MACE-MPA-0 (machine-learned potential) gives monoclinic SrCaY₂Au₄Zn₄ (C2/m, #12) (+2.4% biaxial strain in the (001) plane) (remark: without LO-TO splitting) a top zone-centre optical mode of 156 cm-1.

RPA@r2SCAN predicts that orthorhombic RhPt (Pmmn, #59) has an enthalpy of formation of -0.02 eV/atom.

DFT (PBEsol) predicts that orthorhombic PrInSe₂ (Amm2, #38) has a near-Fermi-level density of states (DOS, window half-width ≈ 0.2 eV) of 1.972 states/eV per atom, a mean Fermi speed of 0.474 10⁵ m/s, a spin polarization near the Fermi level of 94.71 % and a largest atomic spin magnetic moment of 2.102 μ_B.

DFT-LDA predicts that tetragonal SrLi₂Te₂ (I4/mmm, #139) (remark: doubtful) has a harmonic mean of the directional hole effective masses of 0.454 m0.

hybrid DFT (HSE06) predicts that trigonal InSb₃N₂As₂ (P3m1, #156) has a theoretical VBM–CBM gap of 0.48 eV.

DFT (r2SCAN) predicts that rhombohedral MgCdZnTeO₆ (R3, #146) has a theoretical min. direct gap of 2.437 eV.

r2SCAN+D4 predicts that orthorhombic BeHgZnS₃ (Imm2, #44) (-1.5% biaxial strain in the (100) plane) has a volume of 19.0 Å3/atom.

WC predicts that trigonal V₅Mo (P-3m1, #164) (+2.4% biaxial strain in the (0001) plane, other dimensions held) has a theoretical VBM–CBM gap of 0.00 eV.

r2SCANh predicts that monoclinic CdGaSbTe (Cm, #8) has a theoretical VBM–CBM gap of 0.71 eV.

DFT (PBEsol) predicts that hexagonal MoAs (P-6m2, #187) has a volume of 15.8 Å3/atom.

PBEsol+SOC gives trigonal TiAlC₂ (P3m1, #156) (on the lattice of WAlC2) a near-Fermi-level density of states (DOS, window half-width ≈ 0.2 eV) of 1.157 states/eV per atom and a largest atomic spin magnetic moment of 0.000 μ_B.

r2SCAN+SOC predicts that monoclinic HfSn₂Se₅Te (Cm, #8) (on the lattice of HfPt2Se5Te) (remark: doubtful: the gap is so narrow that the bands may be crossed or inverted) has a theoretical min. direct gap of 0.484 eV.